Formula & Space group & Case & Method & Remark & Result \\
\hline
Ca3Mg2Al7 & C2/m & (100) surface, 9.2 Å film & DFT-PBEsol & doubtful & density of states within about 0.2 eV of the Fermi level 0.479 states/eV per atom \\
orthorhombic Ir4MgCd2Si & Amm2, No. 38 & - & hybrid DFT (HSE06) & - & energy of formation -0.2 eV/atom \\
monoclinic Ca2Ti2SnO8(110) surface & C2/m, No. 12 & thickness t = 10.5 Å & DFT-PBEsol & - & ionization energy 6.2 eV \\
cubic PdTl2Br6 & Fm-3m, No. 225 & - & DFT-PBEsol & - & shear modulus (Hill average) 8.31 GPa; Young's modulus (Hill average) 22.09 GPa; elastic constant C11 28.76 GPa; elastic constant C12 17.96 GPa; elastic constant C44 11.09 GPa; highest zone-centre vibration of the computed cell 263.6 cm⁻¹ \\
monoclinic Y8ZnAl2 & C2/m, No. 12 & - & DFT-PBEsol & - & energy of formation -0.2 eV/atom \\
monoclinic HfZr2N3 & P21/m, No. 11 & - & DFT (r2SCAN) & - & energy of formation -1.9 eV/atom \\
FeSi-type TcSi & - & Pb_Si defect, 1 of 16 replaced & DFT (r2SCAN) & - & substitution energy 3.7 eV \\
orthorhombic BaCu2P4 & Fddd, No. 70 & O_P defect, 1 of 24 replaced & WC & doubtful: it includes the strain energy of another functional's geometry & substitution energy -1.2 eV \\
wurtzite boron phosphide & - & Au_B defect, 1 of 36 replaced & DFT (r2SCAN) & - & lattice constant a 3.206 Å; lattice constant c 5.349 Å; mean distance from the doped site to its 4 nearest neighbours 2.266 Å; change in volume per atom 1.993 % \\
hexagonal MgZnGa(11-20) surface & P-6m2, No. 187 & thickness t = 6.5 Å & hybrid DFT (HSE06) & doubtful: it includes the strain energy of another functional's geometry & surface energy 0.8 J/m2 \\
rhombohedral Mg6S5Se & R3, No. 146 & - & MACE-MPA-0 (machine-learned potential) & - & volume 24 Å³/atom \\
monoclinic CuClI & C2/m, No. 12 & two-dimensional structure, 2L & TM & doubtful & work function 5.7 eV \\
orthorhombic CaPt2In7 & Fmmm, No. 69 & Zn_In defect (12-fold site), 1 of 21 replaced & DFT-PBEsol & doubtful: it relaxed to a cell whose proportions differ from the given one's by over 8% & density of states within about 0.4 eV of the Fermi level 0.380 states/eV per atom \\
tetragonal Zr5Fe4Rh(101) surface & P4/mmm, No. 123 & thickness t = 9.3 Å & DFT-PBEsol & - & work function 3.9 eV \\
rhombohedral PbTaNbV2O11 & R3m, No. 160 & - & hybrid DFT (HSE06) & - & volume 15 Å³/atom \\
tetragonal Ni4Si(110) surface & I4/m, No. 87 & thickness t = 15.3 Å & mBEEF & doubtful: it includes the strain energy of another functional's geometry & surface energy 2.5 J/m2 \\